Simulation summary

| compound | space group | method | energy of mixing from BaInSnH and BaAlSnH in the P3m1 structure [meV/atom] |
|---|---|---|---|
| trigonal ordered BaAl0.75In0.25SnH | P3m1 | r²SCAN | 1.173 |
| monoclinic ordered BaAl0.5In0.5SnH | Pm | MACE-MPA-0 (machine-learned potential) | -2.803 |